CaCuAs (I4$_1$md) | DFT (PBEsol) | electronic DOS in a window of about ±0.2 eV centered on the Fermi energy: 0.302 states/eV per atom
CoPSiO (Pmc2$_1$) | vdW-DF2 | electronic DOS in a window of about ±0.2 eV centered on the Fermi energy: 0.626 states/eV per atom | near-E$_F$ spin polarization: -72.22 % | highest spin magnetic moment among all atomic sites: 1.338 Bohr magnetons
Mg$_3$La$_3$Pt$_2$Pd (P$\bar{6}$2m), +1% biaxial strain in the (0001) plane | DFT (r2SCAN) | average volume per atom: 23.8 A^3/atom
Mn4Fe8NiPd (C2) | DFT (PBEsol) (remark: doubtful) | computed energy band gap: 0.00 eV
NaSbSe$_2$ (R$\bar{3}$m) | DFT (r2SCAN) | average volume per atom: 25.7 A^3/atom
MgMn$_4$Se$_2$Te$_3$ (I$\bar{4}$m2), spins ferromagnetic | hybrid DFT (HSE06) | computed energy band gap: 1.83 eV
PdNiAu$_6$ (I4/mmm), -2% biaxial strain in the (001) plane | DFT (LDA) | electronic DOS in a window of about ±0.2 eV centered on the Fermi energy: 0.534 states/eV per atom
Cs2ZrClBr5 (I4mm) | hybrid DFT (HSE06) (remark: doubtful: it includes the strain energy of another functional's geometry) | formation energy from the elements: -1.94 eV per atom
CSe$_2$ (P4$_2$/mnm) | MACE-MPA-0+D3(BJ) (machine-learned potential) | average volume per atom: 28.6 A^3/atom
C$_2$H$_8$CaN$_2$O$_4$Te$_2$ (P2$_1$/c), at 8 GPa | hybrid DFT (HSE06) | computed energy band gap: 3.77 eV
VWMoMn (P4$_2$/mmc) | MACE-MPA-0 (machine-learned potential) | lowest zone-center optical phonon frequency (negative if imaginary): 130.1 cm-1
RhNi3Cu4 (I4/mmm) | DFT (r2SCAN) (remark: doubtful) | isotropic shear modulus μ (Hill approximation): 59.07 GPa | modulus of elasticity (Hill average): 160.8 GPa | elastic stiffness constant C$_{11}$: 231.8 GPa | elastic stiffness constant C$_{12}$: 176.4 GPa | elastic stiffness constant C$_{13}$: 171.8 GPa | elastic stiffness constant C$_{33}$: 233.7 GPa
ordered Ge$_{0.4}$Si$_{0.6}$ (Imma) | DFT (r2SCAN) | computed energy band gap: 0.60 eV
Fe$_2$Ir$_3$ (C2/m), spins up-up-down | DFT (r2SCAN) | electronic DOS in a window of about ±0.4 eV centered on the Fermi energy: 0.900 states/eV per atom | near-E$_F$ spin polarization: -8.28 % | highest spin magnetic moment among all atomic sites: 3.119 Bohr magnetons
CdSc$_2$CSn (P4/mmm) | LDA (VWN) | electronic DOS in a window of about ±0.2 eV centered on the Fermi energy: 0.280 states/eV per atom
Cs2PdF3I (Amm2) | hybrid DFT (HSE06) | computed energy band gap: 2.58 eV
Zr$_2$NbCo$_2$ (Immm) | PET-OMat-S (machine-learned potential) | lowest zone-center optical phonon frequency (negative if imaginary): 98.19 cm-1
MoBr$_3$ (Pm$\bar{3}$m) | DFT (r2SCAN) (remark: not the ground state; doubtful: the run may have ended in a false, metastable or unconverged electronic or spin state) | electronic DOS in a window of about ±0.2 eV centered on the Fermi energy: 1.425 states/eV per atom | mean Fermi speed: 3.367 10⁵ m/s | highest spin magnetic moment among all atomic sites: 0.000 Bohr magnetons
In$_4$Se$_3$ (Pnnm), +5.4% shear strain between [010] and [001] | hybrid DFT (HSE06) | nearest-neighbor distance averaged over all atoms: 2.711 Å | smallest first-neighbour distance of indium: 2.635 Å | longest In–X distance (X = first-shell neighbor): 3.605 Å
RhLi$_7$ (Fm$\bar{3}$m) | SCAN+rVV10 | electronic DOS in a window of about ±0.2 eV centered on the Fermi energy: 0.378 states/eV per atom
CsNaPo (P4/nmm) | vdW-DF-cx | formation energy from the elements: -1.05 eV per atom
MnPt$_2$Al (Cmmm) | DFT (PBEsol) (remark: not the ground state) | electronic DOS in a window of about ±0.2 eV centered on the Fermi energy: 0.427 states/eV per atom | mean Fermi speed: 4.517 10⁵ m/s | near-E$_F$ spin polarization: -14.37 % | isotropic shear modulus μ (Hill approximation): 85.99 GPa | modulus of elasticity (Hill average): 225.1 GPa | highest spin magnetic moment among all atomic sites: 3.613 Bohr magnetons
Tl$_2$FeFCl$_3$ (Immm) | PBEsol+DMFT (remark: not the ground state) | computed energy band gap: 2.51 eV
ZrCr$_6$Ge$_6$ (P6/mmm) | DFT (PBEsol) | electronic DOS in a window of about ±0.4 eV centered on the Fermi energy: 0.840 states/eV per atom
hexagonal NbB$_2$ | DFT (PBEsol) | elastic stiffness constant C$_{13}$: 196.2 GPa | elastic stiffness constant C$_{33}$: 461.6 GPa | elastic stiffness constant C$_{44}$: 238.9 GPa | Voigt-Reuss-Hill Poisson ratio ν$_{VRH}$: 0.208 | longitudinal wave velocity of the polycrystalline aggregate: 9.236 km s⁻¹ | aggregate shear-wave velocity V$_S$: 5.607 km s⁻¹
Na$_3$BrI$_2$ (Cm), Cm order with 50% unlike pairs | hybrid DFT (HSE06) | computed energy band gap: 4.67 eV
GeSn$_3$TeSe$_3$ (Imma), Imma order with 42% unlike pairs | DFT (r2SCAN) (remark: doubtful: the cells may differ in a second way, such as a distortion that only some of them made, so their differences needn't come from the stated change) | energy difference ΔE with respect to the Amm2 ordered configuration: 24.91 meV per atom
Sr$_2$Mo$_2$CP$_2$ (C2/m), +2% biaxial strain in the (100) plane, other dimensions held | DFT (PBEsol) | electronic DOS in a window of about ±0.2 eV centered on the Fermi energy: 0.695 states/eV per atom | strain energy: 7.842 meV per atom | ⟨σ$_∥$⟩ (tension positive): 3.113 GPa
NbTaInC (P$\bar{3}$m1) | DFT (PBEsol) | bulk modulus K: 181 GPa
ZrPt$_3$Se$_5$Te$_3$ (P3m1) | SCAN+rVV10 | electronic DOS in a window of about ±0.4 eV centered on the Fermi energy: 0.277 states/eV per atom
Si5S6 (C2/m) | DFT (PBEsol) | average volume per atom: 16.9 A^3/atom
Pb6HgSTe6 (R3m) | DFT (r2SCAN) | average volume per atom: 32.6 A^3/atom